Q: What does r2SCAN give for Y3LuCo4 (Cm) (under an applied pressure of 7.5 GPa)?
A: The electronic DOS in a window of about ±0.2 eV centered on the Fermi energy is 0.789 states/eV per atom.

Task: estimate the M06-SX result for MgTlF3 (Pm-3m) (under an applied pressure of 8 GPa).
Answer: calculated minimum vertical band gap 5.498 eV

Q: What does PET-MAD-S 1.6 (machine-learned potential) give for SnSi7 (P3m1) ((0001) biaxial strain, ε = +3.6%)?
A: The strain energy Es is 30.03 meV per atom and the mean in-plane normal stress in the tension-positive convention is 5.812 GPa.

Q: What does PBEsol give for NbPt4 (I4/m)?
A: The average volume per atom is 15.3 A^3/atom.